MACE-MPA-0 (machine-learned potential) gives Ga replacing Ge (site 1 of 2) in ordered Ge1.5Si1.5N4 in C2, no. 5 (1 in every 6 substituted) a substitution energy of 0.00 eV.